DFT (r2SCAN) predicts that RbCsH$_{2}$Po$_{2}$ (Amm2) has a mean distance from Cs to its 4 nearest neighbours of 3.356 Å.

rMS-RPBEl gives Ti3Ni (P4/mmm) a volume of 15 Å³ per atom.

DFT (PBEsol) predicts that CaSF$_{6}$ (C2) (remark: doubtful) has a hole mass (harmonic mean over directions) of 9.025 m_e.

PET-OMat-S (machine-learned potential) predicts that Pt7Cu (Fm-3m) (remark: without LO-TO splitting) has a highest zone-center phonon of 197 cm⁻¹.

DFT (PBEsol) gives MoW$_{4}$C$_{4}$ (I4/m) (fixed Ta$_{4}$MoC$_{4}$ cell) a density of states within about 0.2 eV of the Fermi level of 0.480 states/eV per atom.

SevenNet-l3i5 (machine-learned potential) predicts that Mg$_{2}$Si$_{2}$PSb$_{3}$ (C2) has a volume of 28 Å³ per atom.

hybrid DFT (HSE06) predicts that Hg$_{2}$Cd$_{5}$S$_{6}$Se (Imm2) (+2% uniaxial deformation along [100]) has a volume of 26 Å³ per atom.

HSEsol predicts that Cu$_{3}$Pt (Pm-3m) has a volume of 12 Å³ per atom.

DFT-LDA gives NaLuO2 (P63/mmc) (+1% uniaxial strain along [1-100]) a theoretical smallest direct gap of 3.295 eV.

DFT (PBEsol) predicts that WCoCu (Imm2) (on the lattice of WCoPt) has a density of states within about 0.2 eV of the Fermi level of 0.750 states/eV per atom and a mean Fermi velocity of 3.132 10⁵ m/s.

PET-OMat-S (machine-learned potential) predicts that Rh2CuAl (Fm-3m) has a volume of 13 Å³ per atom.

DFT-LDA gives Ge3SeTe2 (P3m1) (+2.4% biaxial strain in the (0001) plane, other dimensions held) a lowest optical phonon at the zone centre (negative if imaginary) of 55.12 cm⁻¹.

CAM-B3LYP predicts that GePb$_{2}$Te$_{3}$ (P-3m1) has a lowest optical phonon at the zone centre (negative if imaginary) of -103.2 cm⁻¹.

DFT (PBEsol) predicts that Mg2GaSn (I4/mmm) (on the lattice of Mg2AlSn) has a resistivity times mean free path, ρλ (in the basal plane) of 7.042 10⁻¹⁶ Ω m² and a resistivity times mean free path, ρλ (along c) of 9.267 10⁻¹⁶ Ω m².

vdW-DF3-opt2 predicts that La3As2Bi (P-3m1) has a formation energy of -1.4 eV per atom.

SG4 gives MgHgSe2 (R-3m) (remark: doubtful) a static dielectric constant of 10.